Calculated properties

[r2SCAN+U] Cu2GaCrO4 [P-3m1], at 600 K: cubic forces at classical thermal displacements percent of harmonic = 22, four phonon percent of heat carrying phonons scattering = 19, tunnelling percent of conductivity = 2
[PBEsol on HSE06 bands + SOC] MgO [Fm-3m], holes: density of states mass of all valleys at 300 K = 3.7 m_e, effective density of states at 300 K = 18 ×10¹⁹ per cm³, modelled Seebeck coefficient at 1e18 per cm3 at 300 K = 630 μV/K, modelled highest power factor at 300 K = 16 μW/(cm K²), electronic permittivity = 2.90, static permittivity = 10.0
[r2SCAN] defect pyrochlore CsW2O6: sizes of spin moments (with spin-orbit coupling, W) = 0.20 μB, net spin moment (with spin-orbit coupling) = 0.87 μB per formula unit
[r2SCAN+rVV10 and r2SCAN] MgGeSb2 [I-42d]: strongest Raman line = 74 cm-1, strongest Raman line percent of area = 25, strongest Raman line efficiency = 11000 ×10⁻⁹ per cm per sr, total Raman efficiency = 45000 ×10⁻⁹ per cm per sr, mean electronic permittivity = 13.01